{"compound": "TaN", "space_group": "P-6m2", "system": "chromium atom occupying a tantalum lattice site", "method": "RPBE on r2SCAN geometries", "magnetic moment of Cr [μB]": 1.40}
{"compound": "WC", "space_group": "P-6m2", "system": "chromium diffusing by the vacancy mechanism, on W's site, paired with a vacancy of W", "method": "PBEsol on r2SCAN geometries", "magnetic moment of Cr (at the transition state) [μB]": 0}
{"compound": "Zr", "space_group": "P6_3/mmc", "system": "substitutional chromium atom", "method": "DFT-r2SCAN", "magnetic moment of Cr [μB]": 3.66, "relaxation volume [Å³]": -7.3, "shortest Cr-Zr distance [Å]": 3.13}
{"compound": "TiAl3", "space_group": "I4/mmm", "system": "chromium atom occupying an aluminum lattice site, the lowest of the inequivalent sites", "method": "RPBE on r2SCAN geometries", "magnetic moment of Cr [μB]": 2.67}